{"compound": "ordered Sn0.2Si0.8C", "space_group": "P3m1, trigonal", "method": "PBE", "unit-cell parameter a [angstrom]": 3.194, "lattice parameter c [angstrom]": 13.16}
{"compound": "Hf8C5", "space_group": "R-3m, rhombohedral", "method": "PBEsol", "unit-cell parameter a [angstrom]": 6.507, "lattice parameter c [angstrom]": 15.86}